DFT results

Compound & System & Method & Remark & Result \\
\hline
Pca2_1 Hf$_{0.5}$Zr$_{0.5}$O$_{2}$ (111) slab in vacuum (2 cation layers) & P ∥ c, alternating Hf/Zr planes, 4 H$_{2}$O(ads)/45 Å² on each face & r2SCAN+rVV10 & not checked against measurements & mean distance from OH to its 2 neighboring cations at the surface with positive polarization charge 2.21 Å; average Bader charge of OH coordinated to 2 cations on the positively polarized surface -0.71 e; mean distance from OH to its 3 neighboring cations at the surface with positive polarization charge 2.30 Å; average Bader charge of OH coordinated to 3 cations on the positively polarized surface -0.70 e; average M–H$_{2}$O bond length for H$_{2}$O attached to 1 metal center at the P+ surface 2.39 Å; average Bader charge q$_{B}$ of H$_{2}$O attached to 1 cation on the positively polarised face -0.02 e \\
a free-standing (001) film of 6 cation layers cut from polar orthorhombic (Pca21) HfO2 & polar axis c, 1×2 cell, with 3 × (OH⁻ added on the positive face and H⁺ added on the negative face) per 52 Å² cell & r2SCAN+rVV10 & not checked against measurements & average M–(μ_2-OH) bond length at the P− surface 2.19 Å; mean Bader charge of μ_2-OH on the face at the negative end of the polarization -0.68 e \\